Relaxed structures from a DFT study of a Ge vacancy near the interface of HfO2/SiO2 on Si0.75Ge0.25(001) strained to Si

They can include metastable forms and reference structures, such as a clean host or a free molecule. Learned potentials proposed many of the starting structures, and made any amorphous part.

A periodic cell (Ge21H4Hf33O130Si100, charge +1, net moment 1 μB), relaxed in r2SCAN:
288
Lattice="10.8885 0 0 0 10.8885 0 1.0626 -0.3853 38.1647" pbc="T T T"
O 2.872 2.809 0.132
Si 4.078 3.906 0.238
O 8.329 8.186 0.175
Si 9.509 9.307 0.211
Si 2.039 7.094 0.306
Si 4.115 9.434 0.32
Si 1.608 1.815 0.363
Si 7.229 7.024 0.429
Si 7.538 1.84 0.499
Si 9.181 3.619 0.518
Si 0.279 8.174 1.514
Ge 2.833 0.095 1.555
Si 5.709 2.813 1.619
Si 8.564 0.097 1.651
Si 3.101 5.549 1.668
Ge 5.632 8.23 1.696
Ge 0.101 2.839 1.834
Ge 8.334 5.436 1.768
Si 4.311 1.411 2.931
Si 9.85 6.835 2.993
Si 1.539 9.558 2.991
Ge 7.096 9.662 3.018
Si 6.936 4.13 3.148
Ge 1.588 4.313 3.079
Si 4.35 6.848 3.147
Si 9.796 1.338 3.202
Si 5.636 0.087 4.37
Ge 2.953 2.76 4.37
Si 8.371 2.76 4.444
Si 2.919 8.244 4.412
Ge 8.485 8.197 4.423
Si 0.278 -0.019 4.498
Si 5.671 5.505 4.533
Si 0.234 5.638 4.553
Si 6.976 1.415 5.742
Si 1.613 1.375 5.822
Si 4.264 4.135 5.781
Si 9.766 4.137 5.796
Si 7.078 6.853 5.833
Si 4.32 9.578 5.765
Si 1.571 7.048 5.939
Si 9.833 9.563 5.891
Ge 8.321 0.022 7.125
Ge 5.617 2.75 7.149
Si 3.013 0.054 7.154
Si 0.216 2.733 7.16
Ge 2.887 5.486 7.165
Si 8.461 5.521 7.183
Si 5.674 8.206 7.155
Ge 0.334 8.481 7.608
Si 9.74 1.334 8.485
Ge 7.026 4.144 8.519
Si 4.315 6.817 8.494
Si 4.302 1.371 8.577
Si 1.536 4.095 8.555
Si 9.76 6.85 8.638
Si 7.009 9.528 8.566
Si 11.025 10.626 9.68
Si 5.67 0.005 9.92
Si 2.915 2.738 9.886
Ge 2.886 8.138 9.871
Ge 8.344 2.659 9.953
Si 5.604 5.439 9.953
Si 11.067 5.411 9.957
Si 8.312 8.135 9.961
Si 1.522 1.202 10.967
Si 4.308 9.52 11.212
Si 4.276 4.062 11.338
Si 9.684 4.059 11.278
Si 1.528 6.781 11.302
Si 6.951 6.773 11.296
Si 9.682 9.487 11.309
Si 6.978 1.305 11.386
Ge 11.028 2.503 12.446
Ge 2.92 0.05 12.479
Ge 8.311 5.417 12.711
Si 2.958 5.49 12.682
Ge 5.616 8.124 12.721
Si 11.066 8.137 12.674
Si 8.318 -0.074 12.766
Si 5.636 2.692 12.755
Ge 1.525 3.969 13.777
Si 1.62 9.546 13.863
Si 9.742 1.249 14.04
Si 4.252 1.282 14.045
Si 9.733 6.794 14.074
Si 6.951 4.046 14.168
Si 4.193 6.862 14.183
Ge 7 9.464 14.303
Si 2.61 2.463 15.206
Si 10.908 5.117 15.177
Si 0.522 0.128 15.293
Si 8.685 2.898 15.314
Si 3.229 8.732 15.354
Si 5.034 10.378 15.373
Si 5.813 5.714 15.452
Si 8.239 7.783 15.621
O 1.533 1.342 15.709
O 9.799 4.031 15.757
O 7.049 6.699 15.86
H 0.85 5.679 16.263
O 3.015 3.291 16.536
O 8.174 2.123 16.654
O 11.17 10.208 16.698
H 5.287 -0.063 16.771
O 2.455 8.625 16.821
O 5.082 5.397 16.868
O 8.876 8.041 17.109
Si 1.255 9.334 17.689
O 6.473 3.533 17.967
Si 7.845 2.685 18.147
Si 2.571 3.343 18.1
O 10.025 5.877 18.116
O 1.053 3.947 18.221
Si 5.306 4.615 18.265
Si 9.768 7.46 18.356
O 11.2 8.212 18.364
O 9.213 3.442 18.619
O 2.656 1.854 18.694
O 3.82 4.161 18.763
Si 10.487 4.464 18.798
O 1.935 10.236 18.84
O 7.409 1.499 19.125
O 5.945 5.523 19.439
Si 2.049 0.736 19.681
O 8.994 7.703 19.782
O 11.44 1.263 20.045
O 6.648 10.063 20.141
Si 7.511 0.539 20.416
O 10.7 4.722 20.364
O 9.111 0.258 20.578
O 2.92 0.568 21.023
Si 6.38 5.169 20.966
Si 10.371 1.024 21.213
O 7.824 4.512 21.232
Si 9.191 7.976 21.379
Hf 5.986 8.794 21.482
O 5.274 4.143 21.597
O 6.376 6.649 21.652
O 10.366 8.94 21.721
O 7.064 1.204 21.808
O 3.246 5.747 21.824
Hf 9.708 4.454 21.994
O 4.133 8.222 22.027
O 10.019 2.41 22.053
O 9.315 6.569 22.234
O 7.853 8.561 22.205
O 2.844 3.132 22.325
O 1.539 7.683 22.311
Si 3.881 4.355 22.358
O 11.016 0.267 22.495
Si 3.005 7.176 22.529
O 5.379 10.273 22.74
Hf 3.139 1.027 22.944
O 11.283 4.804 23.303
Hf 0.681 9.222 23.278
O 2.571 9.949 23.442
Hf 7.572 6.632 23.49
Hf 6.568 0.844 23.701
O 4.891 1.95 23.744
O 1.579 1.803 23.887
O 3.831 4.592 24.014
O 6.46 5.006 23.981
Hf 10.425 1.531 24.121
O 8.851 4.856 24.105
O 8.399 1.976 24.166
O 3.339 7.203 24.204
O 5.87 7.614 24.186
Hf 1.835 3.819 24.336
Hf 4.424 9.191 24.292
O 11.45 7.823 24.818
Hf 10.419 6.026 24.894
O 8.718 7.445 24.945
O 10.63 10.598 24.899
Hf 5.03 5.921 25.147
O 6.207 10.144 25.058
O 3.702 0.329 25.217
Hf 7.492 3.602 25.176
O 10.991 3.064 25.42
O 1.369 5.474 25.625
O 6.57 1.669 25.707
Hf 4.53 2.196 25.881
O 2.704 3.005 26.062
O 5.576 4.008 26.093
Hf 2.143 7.311 26.173
O 3.704 8.766 26.191
O 6.687 6.274 26.486
O 3.748 6.02 26.671
O 8.594 9.767 26.683
O 9.781 5.994 26.77
Hf 6.811 -0.246 26.922
Hf 8.29 7.584 26.944
O 1.447 0.773 27.022
O 1.271 9.117 27.031
Hf 10.513 10.418 26.955
O 7.984 3.755 27.069
Hf 3.011 10.47 27.066
O 9.916 1.451 27.203
Hf 0.93 2.713 27.323
O 4.678 0.892 27.516
O 6.488 8.817 27.727
Hf 6.5 4.918 28.057
O 1.926 6.895 28.232
O 9.967 7.944 28.181
O 7.253 1.134 28.356
O 10.38 3.913 28.368
Hf 8.866 2.495 28.542
O 2.234 3.788 28.488
O 4.897 3.671 28.626
Hf 3.37 5.472 28.658
O 8.017 6.172 28.711
Hf 9.95 5.858 28.912
O 5.215 6.393 29.013
O 2.767 9.712 29.028
O 10.613 10.332 29.043
Hf 0.829 8.514 29.14
Hf 5.587 1.879 29.371
O 0.919 1.868 29.524
O 7.291 3.473 29.571
Hf 5.76 8.332 29.558
O 5.394 10.485 29.827
O 3.72 1.507 30.074
O 11.056 6.947 30.285
O 9.267 1.88 30.44
Hf 2.351 2.974 30.371
O 2.894 5.12 30.549
O 7.376 8.214 30.541
Hf 3.587 10.36 30.686
Hf 10.893 0.493 30.752
O 9.535 4.667 30.911
O 4.398 8.474 31.064
O 0.933 9.368 31.051
O 5.85 2.503 31.411
Hf 7.923 3.249 31.558
O 1.94 0.865 31.787
O 1.055 3.695 31.829
Si 10.576 4.512 32.127
Si 7.709 8.418 32.108
O 3.506 3.393 32.241
O 7.077 4.933 32.256
Hf 11.163 7.876 32.301
O 2.393 7.22 32.434
O 9.171 7.862 32.379
O 9.881 0.098 32.451
O 7.457 9.965 32.487
Hf 2.513 5.193 32.625
Si 4.832 2.608 32.686
O 7.813 1.722 32.811
O 11.233 5.824 32.792
O 6.502 7.6 32.93
O 3.212 9.848 32.879
Si 8.408 0.257 33.093
O 4.257 1.134 33.079
O 4.726 5.953 33.118
Hf 4.056 7.962 33.126
Si 2.747 0.486 33.171
O 9.761 3.602 33.239
Si 6.376 5.948 33.263
O 5.442 3.33 34.021
O 11.209 8.722 34.103
O 1.935 0.795 34.502
O 2.438 5.2 34.596
O 8.265 0.076 34.722
O 7.186 5.854 34.684
Si 9.983 3.453 34.892
O 3.419 7.62 34.994
O 11.51 2.906 35.244
O 8.799 2.521 35.446
O 9.266 7.484 35.43
O 3.495 2.56 35.527
Si 5.121 2.815 35.546
O 9.638 4.926 35.454
Si 10.77 8.144 35.532
Si 1.959 1.986 35.61
Si 8.491 6.076 35.634
Si 2.446 6.455 35.609
Si 7.815 1.254 35.727
O 6.203 1.587 35.703
O 11.829 6.983 35.918
O 5.457 3.817 36.801
O 10.833 9.227 36.784
O 1.854 1.325 37.095
O 2.872 5.892 37.086
O 7.882 6.012 37.148
O 8.146 0.789 37.237
H 5.847 9.621 37.289
H 10.767 3.681 37.38
O 4.087 7.929 38.011

A periodic cell (Ge21H4Hf33O130Si100, charge +1, net moment 1 μB), relaxed in r2SCAN:
288
Lattice="10.8885 0 0 0 10.8885 0 1.0626 -0.3853 38.1647" pbc="T T T"
O 2.905 2.801 0.123
Si 4.083 3.924 0.236
O 8.333 8.204 0.162
Si 9.519 9.313 0.209
Si 2.014 7.082 0.296
Si 4.077 9.425 0.253
Si 1.613 1.857 0.382
Si 7.277 7.012 0.436
Si 7.56 1.867 0.483
Si 9.208 3.646 0.523
Ge 2.836 0.1 1.528
Si 0.273 8.159 1.529
Si 8.57 0.116 1.637
Si 5.73 2.837 1.609
Ge 5.611 8.223 1.612
Si 3.076 5.552 1.676
Ge 8.41 5.448 1.827
Ge 0.12 2.908 1.889
Si 4.311 1.423 2.891
Ge 7.04 9.668 2.922
Si 1.55 9.551 2.962
Si 6.965 4.128 3.149
Si 4.37 6.841 3.102
Si 9.93 6.841 3.093
Si 9.81 1.343 3.191
Ge 1.57 4.423 3.197
Si 5.629 0.083 4.345
Si 2.963 8.248 4.32
Ge 8.38 8.19 4.33
Ge 2.932 2.745 4.353
Si 8.408 2.772 4.444
Si 5.661 5.487 4.506
Si 0.27 10.839 4.467
Si 0.379 5.86 4.924
Si 7.01 1.386 5.708
Si 4.25 4.11 5.742
Si 9.768 9.466 5.743
Si 4.304 9.562 5.727
Si 1.589 1.363 5.791
Si 9.789 4.163 5.818
Si 7.046 6.83 5.813
Si 11.046 7.839 6.885
Ge 2.767 5.441 7.043
Si 2.935 -0.016 7.124
Ge 8.347 -0.047 7.122
Ge 5.585 2.679 7.139
Si 5.63 8.173 7.127
Si 11.075 2.695 7.155
Si 8.362 5.431 7.178
Ge 1.508 9.345 8.313
Si 4.234 6.774 8.431
Si 9.716 1.316 8.495
Si 1.513 4.059 8.526
Ge 6.961 4.068 8.527
Si 9.727 6.76 8.525
Si 6.982 9.493 8.532
Si 4.254 1.312 8.553
Si 11.018 10.743 9.781
Si 5.665 -0.017 9.906
Ge 8.335 2.643 9.931
Si 2.929 2.735 9.878
Si 5.562 5.416 9.882
Si 11.062 5.401 9.921
Ge 2.916 8.115 9.882
Si 8.348 8.137 9.891
Si 1.516 1.284 11.036
Si 6.944 6.773 11.217
Si 4.328 9.505 11.228
Si 4.274 4.067 11.327
Si 9.67 4.062 11.256
Si 1.536 6.755 11.286
Si 9.676 9.485 11.301
Si 6.97 1.294 11.37
Ge 2.924 0.046 12.47
Ge 11.023 2.56 12.48
Si 11.068 8.125 12.644
Si 5.631 2.686 12.734
Ge 8.281 5.416 12.66
Si 2.94 5.482 12.676
Ge 5.646 8.131 12.698
Si 8.313 -0.083 12.757
Ge 1.527 3.991 13.822
Si 1.609 9.541 13.844
Si 4.251 1.281 14.034
Si 9.735 1.257 14.033
Si 9.708 6.793 14.033
Si 6.944 4.048 14.144
Si 4.205 6.858 14.157
Ge 7.006 9.46 14.3
Si 2.61 2.455 15.207
Si 10.884 5.141 15.175
Si 0.514 0.122 15.278
Si 8.675 2.904 15.301
Si 3.227 8.726 15.327
Si 5.807 5.711 15.437
Si 5.032 10.37 15.354
Si 8.236 7.779 15.605
O 1.538 1.324 15.701
O 9.783 4.042 15.75
O 7.044 6.698 15.845
H 0.782 5.75 16.268
O 3.031 3.263 16.544
O 8.157 2.134 16.642
O 11.162 10.199 16.682
H 5.282 -0.081 16.756
O 2.454 8.622 16.798
O 5.088 5.384 16.858
O 8.882 8.026 17.094
Si 1.255 9.329 17.669
O 6.465 3.523 17.989
Si 7.843 2.68 18.142
Si 2.573 3.338 18.101
O 10.021 5.869 18.127
O 1.053 3.942 18.207
Si 5.303 4.615 18.262
Si 9.771 7.456 18.347
O 11.204 8.206 18.351
O 9.214 3.432 18.614
O 2.657 1.858 18.713
O 3.815 4.17 18.762
Si 10.488 4.453 18.793
O 1.936 10.234 18.819
O 7.422 1.483 19.116
O 5.941 5.529 19.434
Si 2.045 0.725 19.677
O 8.998 7.708 19.774
O 11.433 1.246 20.041
O 6.644 10.057 20.14
Si 7.509 0.532 20.412
O 10.708 4.701 20.361
O 9.106 0.244 20.59
O 2.91 0.549 21.023
Si 6.381 5.166 20.957
Si 10.37 1.012 21.213
O 7.826 4.509 21.224
Si 9.194 7.972 21.373
Hf 5.987 8.786 21.479
O 5.278 4.138 21.592
O 6.377 6.642 21.651
O 10.37 8.932 21.722
O 7.057 1.203 21.802
O 3.248 5.741 21.824
Hf 9.71 4.446 21.986
O 4.136 8.216 22.031
O 10.019 2.401 22.052
O 9.316 6.561 22.226
O 7.856 8.554 22.201
O 2.849 3.124 22.321
O 1.541 7.676 22.314
Si 3.885 4.348 22.354
O 11.018 0.26 22.496
Si 3.008 7.168 22.53
O 5.381 10.266 22.739
Hf 3.14 1.018 22.938
O 11.285 4.796 23.3
Hf 0.684 9.216 23.279
O 2.574 9.942 23.446
Hf 7.576 6.624 23.485
Hf 6.57 0.839 23.696
O 4.892 1.942 23.743
O 1.583 1.797 23.885
O 3.835 4.583 24.011
O 6.464 4.998 23.981
Hf 10.428 1.525 24.118
O 8.854 4.85 24.103
O 8.401 1.97 24.165
O 3.342 7.195 24.206
O 5.874 7.606 24.185
Hf 1.839 3.813 24.331
Hf 4.429 9.184 24.292
O 11.453 7.817 24.82
Hf 10.423 6.019 24.89
O 8.721 7.438 24.941
O 10.635 10.594 24.902
Hf 5.033 5.914 25.144
O 6.211 10.138 25.056
O 3.707 0.323 25.221
Hf 7.496 3.596 25.175
O 10.995 3.057 25.419
O 1.373 5.468 25.621
O 6.573 1.664 25.705
Hf 4.533 2.189 25.879
O 2.708 3 26.06
O 5.58 4.003 26.095
Hf 2.147 7.305 26.17
O 3.708 8.759 26.192
O 6.689 6.269 26.486
O 3.751 6.013 26.669
O 8.6 9.762 26.681
O 9.784 5.988 26.766
Hf 6.818 -0.251 26.919
Hf 8.295 7.578 26.94
O 1.453 0.768 27.026
O 1.277 9.112 27.033
Hf 10.518 10.413 26.956
O 7.988 3.749 27.069
Hf 3.017 10.464 27.068
O 9.922 1.445 27.207
Hf 0.935 2.708 27.319
O 4.682 0.888 27.519
O 6.493 8.816 27.73
Hf 6.504 4.912 28.055
O 1.928 6.888 28.231
O 9.973 7.94 28.178
O 7.258 1.128 28.357
O 10.386 3.908 28.366
Hf 8.87 2.492 28.543
O 2.238 3.784 28.487
O 4.9 3.665 28.629
Hf 3.375 5.468 28.654
O 8.023 6.167 28.708
Hf 9.956 5.855 28.908
O 5.219 6.389 29.012
O 2.776 9.703 29.031
O 10.619 10.327 29.047
Hf 0.835 8.51 29.139
Hf 5.591 1.872 29.372
O 0.929 1.861 29.53
O 7.295 3.468 29.573
Hf 5.764 8.328 29.56
O 5.397 10.478 29.834
O 3.726 1.498 30.081
O 11.061 6.946 30.285
O 9.274 1.877 30.442
Hf 2.362 2.97 30.367
O 2.904 5.119 30.548
O 7.378 8.201 30.547
Hf 3.589 10.352 30.693
Hf 10.9 0.49 30.755
O 9.538 4.667 30.901
O 4.405 8.467 31.071
O 0.945 9.365 31.053
O 5.853 2.505 31.414
Hf 7.928 3.246 31.558
O 1.945 0.858 31.805
O 1.061 3.695 31.817
Si 10.581 4.509 32.114
Si 7.715 8.412 32.112
O 3.508 3.389 32.243
O 7.097 4.929 32.277
Hf 11.171 7.872 32.299
O 2.4 7.216 32.438
O 9.18 7.86 32.382
O 9.886 0.095 32.454
O 7.463 9.96 32.486
Hf 2.515 5.188 32.618
Si 4.836 2.608 32.689
O 7.813 1.717 32.809
O 11.237 5.818 32.786
O 6.515 7.596 32.944
O 3.226 9.843 32.892
Si 8.411 0.254 33.091
O 4.264 1.135 33.093
O 4.74 5.948 33.127
Hf 4.065 7.954 33.131
Si 2.756 0.48 33.186
O 9.77 3.589 33.22
Si 6.389 5.945 33.279
O 5.444 3.335 34.024
O 11.217 8.717 34.104
O 1.956 0.782 34.529
O 2.438 5.186 34.591
O 8.263 0.079 34.721
O 7.194 5.856 34.708
Si 9.994 3.448 34.872
O 3.426 7.603 34.999
O 11.515 2.898 35.232
O 8.803 2.531 35.434
O 9.668 4.928 35.421
O 9.275 7.484 35.445
O 3.499 2.565 35.538
Si 5.124 2.826 35.55
Si 10.782 8.14 35.532
Si 1.965 1.991 35.619
Si 8.517 6.064 35.637
Si 2.449 6.439 35.606
Si 7.82 1.265 35.719
O 6.209 1.602 35.713
O 11.835 6.975 35.918
O 5.458 3.84 36.799
O 10.86 9.225 36.784
O 1.84 1.372 37.124
O 2.861 5.862 37.084
O 8.165 0.805 37.229
O 7.956 5.953 37.17
H 5.791 9.61 37.211
H 10.802 3.722 37.391
O 4.025 7.936 37.975

A periodic cell (Ge21H4Hf33O130Si100, charge +2), relaxed in r2SCAN:
288
Lattice="10.8885 0 0 0 10.8885 0 1.0626 -0.3853 38.1647" pbc="T T T"
O 2.866 2.806 0.153
Si 4.074 3.9 0.228
O 8.324 8.181 0.201
Si 9.501 9.301 0.202
Si 1.6 1.811 0.349
Si 2.029 7.078 0.294
Si 4.112 9.423 0.306
Si 7.224 7.015 0.419
Si 7.534 1.834 0.483
Si 9.173 3.619 0.503
Ge 2.827 0.089 1.543
Si 0.274 8.167 1.509
Si 5.708 2.81 1.615
Si 8.552 0.094 1.653
Si 3.096 5.537 1.664
Ge 5.624 8.22 1.696
Ge 0.087 2.828 1.823
Ge 8.329 5.426 1.768
Si 4.307 1.397 2.916
Si 9.841 6.836 2.985
Si 1.534 9.555 2.976
Ge 7.084 9.65 3.012
Si 6.928 4.125 3.146
Ge 1.567 4.308 3.066
Si 4.34 6.838 3.142
Si 9.781 1.34 3.198
Si 5.63 0.093 4.369
Ge 2.963 2.764 4.354
Si 8.364 2.763 4.445
Si 2.901 8.23 4.396
Ge 8.477 8.188 4.422
Si 0.265 -0.027 4.479
Si 5.669 5.502 4.534
Si 0.222 5.635 4.548
Si 6.968 1.415 5.745
Si 1.58 1.38 5.806
Si 4.25 4.141 5.782
Si 9.759 4.137 5.797
Si 7.079 6.845 5.836
Si 4.333 9.527 5.75
Si 1.555 7.052 5.935
Si 9.811 9.574 5.878
Si 3.123 0.153 7.044
Ge 8.316 0.03 7.128
Ge 5.613 2.759 7.143
Si 0.209 2.742 7.173
Ge 2.88 5.497 7.17
Si 8.464 5.521 7.191
Si 5.686 8.192 7.17
Ge 0.312 8.508 7.576
Si 9.735 1.338 8.494
Ge 7.03 4.144 8.536
Si 4.32 6.813 8.506
Si 4.309 1.377 8.62
Si 1.538 4.101 8.557
Si 9.774 6.861 8.642
Si 7.015 9.53 8.57
Si 11.017 10.635 9.69
Si 5.687 0 9.939
Si 2.907 2.752 9.904
Ge 2.922 8.154 9.887
Ge 8.35 2.663 9.966
Si 5.61 5.441 9.964
Si 11.078 5.423 9.964
Si 8.321 8.142 9.965
Si 1.525 1.202 10.978
Si 4.327 9.522 11.237
Si 9.69 4.069 11.285
Si 1.541 6.797 11.301
Si 6.963 6.774 11.302
Si 9.685 9.49 11.321
Si 6.986 1.313 11.399
Si 4.283 4.067 11.35
Ge 2.928 0.053 12.492
Ge 11.032 2.509 12.456
Ge 8.318 5.421 12.723
Si 2.967 5.501 12.688
Ge 5.637 8.126 12.739
Si 11.075 8.143 12.68
Si 8.322 -0.069 12.778
Si 5.641 2.697 12.767
Ge 1.531 3.981 13.777
Si 1.626 9.549 13.869
Si 9.746 1.253 14.046
Si 4.258 1.288 14.056
Si 9.742 6.8 14.082
Si 6.957 4.05 14.177
Si 4.201 6.869 14.191
Ge 7.008 9.47 14.318
Si 2.614 2.473 15.213
Si 10.916 5.123 15.188
Si 0.526 0.13 15.302
Si 8.69 2.899 15.328
Si 3.234 8.737 15.366
Si 5.041 10.386 15.386
Si 5.817 5.718 15.466
Si 8.249 7.787 15.634
O 1.533 1.351 15.697
O 9.805 4.033 15.751
O 7.057 6.703 15.851
H 0.865 5.681 16.268
O 3.009 3.308 16.535
O 8.178 2.119 16.657
O 11.177 10.208 16.698
H 5.298 -0.052 16.782
O 2.458 8.627 16.822
O 5.081 5.407 16.873
O 8.884 8.047 17.113
Si 1.259 9.335 17.701
O 6.473 3.537 17.943
Si 2.568 3.348 18.107
O 10.028 5.877 18.105
Si 7.842 2.688 18.154
O 1.05 3.951 18.218
Si 5.309 4.616 18.272
Si 9.773 7.458 18.367
O 11.205 8.209 18.362
O 9.211 3.446 18.611
O 2.656 1.853 18.68
O 3.822 4.163 18.762
Si 10.485 4.467 18.804
O 1.941 10.24 18.84
O 7.395 1.506 19.128
O 5.955 5.52 19.438
Si 2.055 0.742 19.686
O 8.995 7.7 19.783
O 0.558 1.269 20.043
O 6.65 10.063 20.137
Si 7.512 0.538 20.416
O 10.698 4.731 20.364
O 9.116 0.267 20.556
O 2.931 0.573 21.02
Si 6.384 5.171 20.971
Si 10.372 1.028 21.208
O 7.827 4.51 21.228
Si 9.192 7.979 21.383
Hf 5.986 8.798 21.486
O 5.276 4.144 21.594
O 6.381 6.652 21.649
O 10.37 8.942 21.709
O 7.073 1.198 21.81
O 3.247 5.747 21.82
O 10.019 2.414 22.046
Hf 9.708 4.456 22.001
O 4.134 8.222 22.019
O 9.315 6.571 22.235
O 7.856 8.566 22.206
O 2.848 3.132 22.322
O 1.539 7.684 22.306
Si 3.882 4.357 22.357
O 11.011 0.268 22.49
Si 3.006 7.177 22.525
O 5.375 10.278 22.74
Hf 3.144 1.029 22.947
O 11.286 4.807 23.301
Hf 0.682 9.223 23.273
O 2.57 9.95 23.437
Hf 7.573 6.637 23.493
Hf 6.57 0.845 23.704
O 4.894 1.954 23.745
O 1.579 1.804 23.883
O 3.831 4.593 24.012
O 6.462 5.009 23.979
Hf 10.425 1.531 24.118
O 8.852 4.857 24.102
O 8.399 1.98 24.164
O 3.339 7.205 24.2
O 5.869 7.617 24.182
Hf 1.836 3.82 24.334
Hf 4.422 9.193 24.292
O 11.452 7.823 24.814
Hf 10.421 6.027 24.893
O 8.72 7.446 24.945
O 10.631 10.598 24.896
Hf 5.029 5.923 25.144
O 6.206 10.144 25.057
O 3.701 0.331 25.214
Hf 7.493 3.603 25.175
O 10.991 3.065 25.417
O 1.37 5.474 25.624
O 6.572 1.669 25.708
Hf 4.531 2.198 25.882
O 2.704 3.006 26.06
O 5.576 4.01 26.091
Hf 2.142 7.312 26.169
O 3.703 8.767 26.19
O 6.686 6.274 26.484
O 3.748 6.021 26.67
O 8.595 9.766 26.681
O 9.78 5.991 26.768
Hf 6.812 -0.249 26.921
Hf 8.289 7.584 26.943
Hf 10.513 10.419 26.95
O 1.446 0.774 27.021
O 1.269 9.116 27.029
O 7.983 3.754 27.069
Hf 3.01 10.471 27.063
O 9.915 1.452 27.2
Hf 0.927 2.714 27.317
O 4.675 0.892 27.515
O 6.491 8.813 27.726
Hf 6.497 4.917 28.053
O 1.92 6.892 28.23
O 9.965 7.94 28.181
O 7.252 1.13 28.356
O 10.378 3.911 28.369
Hf 8.863 2.494 28.538
O 2.231 3.785 28.487
O 4.893 3.666 28.621
Hf 3.366 5.471 28.652
O 8.015 6.168 28.71
Hf 9.948 5.856 28.907
O 5.211 6.389 29.012
O 2.764 9.708 29.024
O 10.611 10.33 29.04
Hf 0.826 8.512 29.135
Hf 5.584 1.876 29.364
O 0.916 1.866 29.527
O 7.286 3.468 29.57
Hf 5.76 8.327 29.555
O 5.389 10.475 29.823
O 3.72 1.502 30.077
O 11.051 6.946 30.288
O 9.26 1.875 30.441
Hf 2.35 2.969 30.366
O 2.891 5.12 30.548
O 7.375 8.208 30.542
Hf 10.888 0.49 30.746
Hf 3.584 10.354 30.68
O 9.529 4.66 30.915
O 0.932 9.366 31.049
O 4.397 8.467 31.067
O 5.85 2.494 31.412
Hf 7.919 3.242 31.551
O 1.939 0.861 31.788
O 1.054 3.693 31.829
Si 10.574 4.507 32.126
Si 7.705 8.416 32.108
O 3.504 3.39 32.241
O 7.076 4.926 32.261
Hf 11.157 7.871 32.288
O 2.388 7.218 32.437
O 9.167 7.862 32.39
O 9.88 0.092 32.452
O 7.451 9.964 32.487
Hf 2.509 5.19 32.614
Si 4.829 2.604 32.681
O 7.813 1.723 32.824
O 11.228 5.82 32.793
O 6.499 7.597 32.932
O 3.214 9.845 32.883
Si 8.406 0.254 33.087
O 4.254 1.136 33.095
O 4.722 5.948 33.12
Hf 4.054 7.959 33.117
Si 2.746 0.482 33.167
O 9.765 3.596 33.244
Si 6.372 5.945 33.258
O 5.439 3.328 34.021
O 11.212 8.712 34.104
O 1.933 0.791 34.502
O 2.427 5.192 34.595
O 8.266 0.069 34.721
O 7.181 5.851 34.687
Si 9.981 3.448 34.888
O 3.42 7.615 35.001
O 11.506 2.903 35.257
O 9.266 7.478 35.447
O 8.802 2.517 35.462
O 3.493 2.556 35.545
Si 5.118 2.809 35.536
O 9.636 4.919 35.462
Si 10.772 8.135 35.525
Si 1.956 1.983 35.601
Si 8.489 6.068 35.625
Si 2.445 6.449 35.598
Si 7.813 1.249 35.715
O 6.201 1.585 35.711
O 11.833 6.985 35.941
O 5.454 3.81 36.802
O 10.823 9.223 36.786
O 1.847 1.318 37.093
O 2.871 5.876 37.083
O 7.88 6.003 37.149
O 8.135 0.778 37.235
H 5.849 9.6 37.276
H 10.774 3.698 37.378
O 4.082 7.916 38.025
